With r²SCAN, we obtain for orthorhombic ZrZnBa2S5 (space group Pnma) a density of 4.31 g/cm^3, an energy relative to competing phases of 17 meV/atom and a cohesive energy per atom of 4.83 eV atom⁻¹.
Calculations on orthorhombic Rh3Co2Ge3 (space group Pbam) with r²SCAN yield a density of 9.97 g/cm^3, an energy relative to competing phases of 160 meV/atom, a cohesive energy per atom of 4.94 eV atom⁻¹ and a density of states at the Fermi level of 0.48 per eV per atom.
With r²SCAN, we obtain for CuIr2O5 (space group C2/c) a density of 10.11 g/cm^3, an energy relative to competing phases of 207 meV/atom, a cohesive energy per atom of 4.74 eV atom⁻¹ and a density of states at the Fermi level of 0.31 per eV per atom.
With r²SCAN, we obtain for tetragonal SnSrO (space group P4/mmm) a density of 5.54 g/cm^3, an energy relative to competing phases of 287 meV/atom, a cohesive energy per atom of 4.33 eV atom⁻¹ and a density of states at the Fermi level of 0.30 per eV per atom.
Calculations on Li2ZnGe (space group I4/mmm) (no spin) with r²SCAN yield a density of 4.29 g/cm^3, a cohesive energy per atom of 2.37 eV atom⁻¹ and a density of states at the Fermi level of 0.215 per eV per atom. When Li2ZnGe (low-temperature β, Li2ZnSi type, P-3m1) is measured, the density is 3.77 g/cm³ (X-ray density, X-ray diffraction).
With r²SCAN, we obtain for BaSnRuO5 (space group R3m) a density of 7.08 g/cm^3, an energy relative to competing phases of 63 meV/atom, a cohesive energy per atom of 5.15 eV atom⁻¹ and a density of states at the Fermi level of 0.15 per eV per atom.
Calculations on monoclinic RuZrF8 (space group P21/c) with r²SCAN+rVV10 yield a density of 4.78 g/cm^3, an energy relative to competing phases of 56 meV/atom and a cohesive energy per atom of 4.94 eV atom⁻¹.
With r²SCAN+U, we obtain for Nb2VO6 (space group P42/mnm) a density of 5.32 g/cm^3 and an energy relative to competing phases of -20 meV/atom.
Calculations on monoclinic TaO5N (space group P21/c) with r²SCAN+rVV10 yield a density of 5.84 g/cm^3, an energy relative to competing phases of 42 meV/atom and a cohesive energy per atom of 5.54 eV atom⁻¹.
Calculations on trigonal SnTiSc2O6 (space group P-3c1) with r²SCAN+rVV10 yield a density of 4.29 g/cm^3, an energy relative to competing phases of 30 meV/atom and a cohesive energy per atom of 6.62 eV atom⁻¹.
With r²SCANh, we obtain for rhombohedral Sm4Sr3O9 (space group R3) a density of 6.12 g/cm^3 and an energy relative to competing phases of 79 meV/atom.
With r²SCAN, we obtain for monoclinic RuCrLaSrO6 (space group P21) a density of 6.64 g/cm^3, an energy relative to competing phases of 7 meV/atom and a cohesive energy per atom of 5.87 eV atom⁻¹.
Calculations on tetragonal ZrIn2BaN4 (space group I-42m) with r²SCAN yield a density of 6.24 g/cm^3 and a cohesive energy per atom of 4.58 eV atom⁻¹.
Calculations on SrSb2B2O7 (space group R32) with r²SCAN yield a density of 4.93 g/cm^3, an energy relative to competing phases of 35 meV/atom and a cohesive energy per atom of 5.52 eV atom⁻¹.
Calculations on orthorhombic In2NiCo3Sc4 (space group Amm2) with r²SCAN yield a density of 6.20 g/cm^3, an energy relative to competing phases of 102 meV/atom, a cohesive energy per atom of 4.32 eV atom⁻¹ and a density of states at the Fermi level of 0.62 per eV per atom.
Calculations on Cu3Ga2P4 (space group P-6m2) with r²SCAN+rVV10 yield a density of 4.95 g/cm^3, an energy relative to competing phases of 152 meV/atom, a cohesive energy per atom of 3.78 eV atom⁻¹ and a density of states at the Fermi level of 0.20 per eV per atom.
With r²SCAN, we obtain for YReN3 (space group Pnma) a density of 9.18 g/cm^3, an energy relative to competing phases of -74 meV/atom, a cohesive energy per atom of 6.10 eV atom⁻¹ and a density of states at the Fermi level of 0.25 per eV per atom.
With r²SCAN, we obtain for orthorhombic Al3Co6Fe2Zr (space group Immm) a density of 7.26 g/cm^3, an energy relative to competing phases of 51 meV/atom, a cohesive energy per atom of 4.88 eV atom⁻¹ and a density of states at the Fermi level of 0.17 per eV per atom.
With r²SCAN, we obtain for hexagonal In3N (space group P63/m) a density of 6.54 g/cm^3, an energy relative to competing phases of 413 meV/atom, a cohesive energy per atom of 2.63 eV atom⁻¹ and a density of states at the Fermi level of 0.26 per eV per atom.
With r²SCAN, we obtain for trigonal NbRbO3 (space group P-31c) a density of 4.60 g/cm^3 and a cohesive energy per atom of 5.85 eV atom⁻¹.
Calculations on Cu5InSe4 (space group Pmc21) with r²SCAN+rVV10 yield a density of 6.40 g/cm^3, an energy relative to competing phases of 38 meV/atom, a cohesive energy per atom of 3.68 eV atom⁻¹ and a density of states at the Fermi level of 0.01 per eV per atom.
With r²SCAN+rVV10, we obtain for triclinic HfSbSiSe6 (space group P-1) a density of 5.50 g/cm^3, an energy relative to competing phases of 63 meV/atom and a cohesive energy per atom of 4.09 eV atom⁻¹.
With r²SCAN, we obtain for Fe2P3O10Cl (space group Pmn21) a density of 2.90 g/cm^3, an energy relative to competing phases of 25 meV/atom and a cohesive energy per atom of 5.12 eV atom⁻¹.
With r²SCAN, we obtain for monoclinic Cs2TeI4Cl2 (space group C2/m) a density of 4.17 g/cm^3 and a cohesive energy per atom of 2.38 eV atom⁻¹.
Calculations on hexagonal SnTi2 (space group P63/mmc) with r²SCAN yield a density of 6.52 g/cm^3, an energy relative to competing phases of 14 meV/atom, a cohesive energy per atom of 4.58 eV atom⁻¹ and a density of states at the Fermi level of 0.26 per eV per atom.
With r²SCAN+U, we obtain for Cr5Nb2W2O18 (space group P42nm) a density of 6.35 g/cm^3 and an energy relative to competing phases of 15 meV/atom.
With r²SCAN, we obtain for tetragonal Mn4Te5 (space group I4/m) a density of 6.04 g/cm^3, a cohesive energy per atom of 3.16 eV atom⁻¹ and a density of states at the Fermi level of 0.303 per eV per atom.
Calculations on 3R-NbSe2 with r²SCAN+rVV10 yield a density of 6.17 g/cm^3, an energy relative to competing phases of -47 meV/atom, a cohesive energy per atom of 5.07 eV atom⁻¹ and a density of states at the Fermi level of 0.36 per eV per atom. Experiment gives NbSe2 (hexagonal, P63/mmc) a density of 6.3 g/cm³ (298 K).
Calculations on rhombohedral Co6ReTa6 (space group R-3m) with r²SCAN yield a density of 14.86 g/cm^3, an energy relative to competing phases of 62 meV/atom, a cohesive energy per atom of 6.61 eV atom⁻¹ and a density of states at the Fermi level of 0.76 per eV per atom.
Calculations on monoclinic Fe3CrAs3 (space group C2/m) with r²SCAN+rVV10 yield a density of 6.99 g/cm^3, an energy relative to competing phases of 64 meV/atom, a cohesive energy per atom of 4.09 eV atom⁻¹ and a density of states at the Fermi level of 0.47 per eV per atom.
With r²SCAN, we obtain for tetragonal Co2Li3As2Cl (space group I4/mmm) (without spin polarization) a density of 4.48 g/cm^3, a cohesive energy per atom of 3.48 eV atom⁻¹ and a density of states at the Fermi level of 0.562 per eV per atom.
Calculations on rhombohedral Ag2Ba2Te3 (space group R-3m) with r²SCAN yield a density of 5.93 g/cm^3 and a cohesive energy per atom of 3.62 eV atom⁻¹.